When WSe2 (2H, freestanding monolayer, 2% biaxial tension) with Ti in place of one W atom is calculated with rev-vdW-DF2 (remark: such values missed their lab check), the E(+1/0) - E_VBM is -0.19 eV, the E_CBM - E(+1/0) is 1.56 eV, the vacuum-aligned ε(+1/0) is -5.59 eV, the E(0/−1) - E_VBM is 0.55 eV, the E_CBM - E(0/−1) is 0.81 eV and the vacuum-aligned ε(0/-1) is -4.85 eV. We ran r2SCAN with HSE06 band edges on Bi on Al's site in Ga3AlP4 [P-43m] (an ordered alloy) (remark: spin-orbit coupling matters here, and is left out) and found that its E(+2/+1) - E_VBM is 0.57 eV, its E_CBM - E(+2/+1) is 1.72 eV, its E(+1/0) - E_VBM is 1.20 eV and its E_CBM - E(+1/0) is 1.09 eV. We ran HISS on a missing Ga atom adjacent to Cd at the Ga position (VGa–CdGa) in wurtzite GaN [P6_3mc, No. 186] (net spin 2 μB at charge 0 and 3 μB at charge -1, in a metastable form at charge 0) (remark: the same atoms are lower as another defect; may be a broken-symmetry spin state; the spin is unsure; this method missed its lab check) and found that its E(0/−1) - E_VBM is 1.56 eV and its E_CBM - E(0/−1) is 2.50 eV. When C on Sb's site in stibnite Sb2S3 [Pnma] (on the 4c site with 5 S neighbours at a mean 2.70 Å) is calculated with DD-RSH-CAM (remark: a charge may not be stable; this method missed its lab check), the E(+1/0) - E_VBM is 1.36 eV, the E_CBM - E(+1/0) is 0.45 eV, the E(0/−1) - E_VBM is 1.58 eV and the E_CBM - E(0/−1) is 0.23 eV. When Au interstitial in a-SiO2 (mean over cells' lowest sites) is calculated with r²SCAN (remark: not checked against measurements; a learned potential made the glass; inside a band), the E(+2/+1) - E_VBM is -0.68 eV. We ran DD-PBE0 on r2SCAN geometries on Ru interstitial in a-ZrSiO4 (mean over cells' lowest sites) (remark: not checked against measurements; a learned potential made the glass) and found that its E(+4/+3) - E_VBM is 1.92 eV, its E(+3/+2) - E_VBM is 2.87 eV, its E(+2/+1) - E_VBM is 3.83 eV, its E(+1/0) - E_VBM is 4.48 eV and its E(0/−1) - E_VBM is 5.15 eV. We ran DD-RSH-CAM on Bi on Se's site in cristobalite-like GeSe2 [I-42d] (remark: spin-orbit coupling matters here, and is left out; this method missed its lab check) and found that its E(+1/0) - E_VBM is 1.27 eV, its E_CBM - E(+1/0) is 1.58 eV, its E(0/−1) - E_VBM is 1.99 eV and its E_CBM - E(0/−1) is 0.86 eV. We ran r²SCAN on Sc at the Si position adjacent to O at the C position (ScSi–OC) in 4H-SiC (on the hexagonal site of C and the quasi-cubic site of Si, net spin 0 μB at charge +1 and 1 μB at charge 0) (remark: this method missed its lab check) and found that its E(+1/0) - E_VBM is 2.07 eV and its E_CBM - E(+1/0) is 0.53 eV. When H in an interstitial position adjacent to Ca at the Hf position (H_{i}–Ca_{Hf}) in monoclinic HfO2 (net spin 1 μB at charge +2 and 0 μB at charge +1) is calculated with r²SCAN (remark: the same atoms are lower as another defect; one charge would lose its carrier to a band; the host itself traps this carrier about as well; this method missed its lab check), the E(+2/+1) - E_VBM is -0.12 eV and the E_CBM - E(+2/+1) is 4.70 eV. We ran r2SCAN+rVV10 with spin–orbit coupling on an adatom of Al on the S face of free-standing Janus 2H-WSSe monolayer (remark: a shallow level, mostly set by the cell's size; depends on the cell's size; such values missed their lab check) and found that its E(+1/0) - E_VBM is 1.15 eV, its E_CBM - E(+1/0) is 0.43 eV and its vacuum-aligned ε(+1/0) is -4.27 eV. When N at the O position (NO) in rhombohedral perovskite LaAlO3 (net spin 2 μB at charge +1 and 1 μB at charge 0) is calculated with DD-r2SCAN (remark: one charge is never the lowest (negative U); the spin is unsure), the E(+1/0) - E_VBM is 1.74 eV and the E_CBM - E(+1/0) is 4.51 eV. We ran DD-r2SCAN on P at the Se position (PSe) in sphalerite ZnSe (in its lowest form at each charge) (remark: not checked against measurements) and found that its E(+1/0) - E_VBM is 0.24 eV, its pressure coefficient of ε(+1/0) − EV is -118 meV/GPa and its pressure coefficient of the depth of the (+1/0) charge transition level below the conduction band edge is 188 meV/GPa. We ran HSE on a missing Si atom adjacent to Sn at the Si position (VSi–SnSi) in quartz (SiO2) [P3_221, No. 154] (net spin 1 μB at charge -1 and 0 μB at charge -2, in a metastable form at charge -2) (remark: the same atoms are lower as another defect; it has rearranged away from the named sites) and found that its E(−1/−2) - E_VBM is 3.76 eV and its E_CBM - E(−1/−2) is 4.07 eV. We ran HISS on N on O's site in α-Al2O3 [R-3c] (net spin 1 μB at charge 0 and 0 μB at charge -1) (remark: this method missed its lab check) and found that its E(0/−1) - E_VBM is 3.62 eV and its E_CBM - E(0/−1) is 5.83 eV. We ran HSE on N at the O position adjacent to Ca at the Zr position (NO–CaZr) in monoclinic ZrO2 (in its lowest form at each charge) (remark: not checked against measurements) and found that its E(+3/+2) - E_VBM is 1.18 eV, its pressure coefficient of ε(+3/+2) − EV is -27 meV/GPa and its pressure coefficient of the depth of the (+3/+2) charge transition level below the conduction band edge is 23 meV/GPa. When As at the O position (AsO) in cubic Sc2O3 is calculated with r2SCAN with HSE06 band edges (remark: an unsure finite-size correction; the carriers may be the host's own; a charge may not be stable; the host's gap may be too narrow; this method missed its lab check), the E(+7/+5) - E_VBM is 0.38 eV and the E_CBM - E(+7/+5) is 5.32 eV. We ran r2SCAN+rVV10 with HSE06 band edges + a hydrogenic model with r2SCAN's band mass on Mg in an interstitial position (Mg_{i}) in rock salt PbS (remark: a lower state may be missing; spin-orbit coupling matters here, and is left out; this method missed its lab check) and found that its E(+2/+1) - E_VBM is 0.80 eV, its E_CBM - E(+2/+1) is 0.00 eV, its E(+1/0) - E_VBM is 0.80 eV and its E_CBM - E(+1/0) is 0.00 eV. We ran DD-r2SCAN on Au at the Zn position (AuZn) in wurtzite ZnO (in its lowest form at each charge) (remark: not checked against measurements) and found that its E(+1/0) - E_VBM is 1.28 eV, its pressure coefficient of ε(+1/0) − EV is -28 meV/GPa and its pressure coefficient of the depth of the (+1/0) charge transition level below the conduction band edge is 43 meV/GPa. We ran DD-PBE0 on r2SCAN geometries on Ir interstitial in a-GeSe (mean over cells' lowest sites) (remark: not checked against measurements; a learned potential made the glass) and found that its E(+3/+1) - E_VBM is 0.25 eV and its E(+1/−1) - E_VBM is 0.73 eV. We ran DD-RSH-CAM on Sc at the Ba position (ScBa) in tetragonal BaTiO3 (remark: the perfect host is probably unstable at 0 K; less sure for a partly filled d or f shell; this method missed its lab check) and found that its E(+1/0) - E_VBM is 3.68 eV and its E_CBM - E(+1/0) is 0.64 eV. We ran r2SCAN with HSE06 band edges on Pd at the Ti position (PdTi) in tetragonal perovskite PbTiO3 (remark: less sure for a partly filled d or f shell; the host's gap is unsure) and found that its E(0/−1) - E_VBM is 1.07 eV, its E_CBM - E(0/−1) is 1.99 eV, its E(−1/−2) - E_VBM is 1.35 eV, its E_CBM - E(−1/−2) is 1.70 eV, its E(−2/−4) - E_VBM is 2.12 eV and its E_CBM - E(−2/−4) is 0.94 eV. We ran r2SCAN+rVV10 with spin–orbit coupling on Sb substitutional at the Se site of freestanding single-layer GaSe (remark: such values missed their lab check) and found that its E(+1/0) - E_VBM is -0.02 eV, its E_CBM - E(+1/0) is 2.59 eV, its vacuum-aligned ε(+1/0) is -6.08 eV, its E(0/−1) - E_VBM is 0.88 eV, its E_CBM - E(0/−1) is 1.69 eV and its vacuum-aligned ε(0/-1) is -5.18 eV. When O at the P position adjacent to Mg at the Ga position (OP–MgGa) in cubic GaP (in its lowest form at each charge) is calculated with HSE (remark: not checked against measurements), the E(−1/−2) - E_VBM is 1.84 eV, the pressure coefficient of ε(-1/-2) − EV is -7 meV/GPa and the pressure coefficient of the depth of the (-1/-2) charge transition level below the conduction band edge is -13 meV/GPa. When Rh interstitial in a-GeS2 (mean over cells' lowest sites) is calculated with r2SCAN+rVV10 on r2SCAN geometries (remark: not checked against measurements; a learned potential made the glass; the guest binds to a flaw of the glass in some cells), the E(+1/0) - E_VBM is 0.64 eV and the E(0/−1) - E_VBM is 0.70 eV.